Simulation summary

When the (100) surface of Ba2SnBi2 in Cmc21 (9.4 Å film) is calculated with hybrid DFT (HSE06), the average nearest-neighbor distance is 3.173 Å, the vertical distance between the film's topmost and bottommost nuclei is 8.006 Å and the minimum interatomic distance is 2.949 Å.